Computed values

We ran r²SCAN on Ca3Ag2Sn in P-3m1, no. 164 and found that its R(450 nm) is 47 %, its R(550 nm) is 48 %, its R(633 nm) is 56 % and its R(650 nm) is 58 %.